DFT results

r²SCAN+rVV10 run on I-covered Pt(111) at a coverage of 5.0 I atoms/nm², starting from the clean surface, simulation cell with a 0.80 nm² cross-section parallel to the surface (remark: from a provisional projection; r2SCAN+rVV10's magnetism here may be an artefact) finished: initial-state average ICOHP of the back bonds to Pt left unbroken, for surface Pt that gains 1 added I neighbours = -1.08 eV, post-modification mean ICOHP of surviving Pt-Pt back bonds at surface Pt bonded to 1 added I = -1.04 eV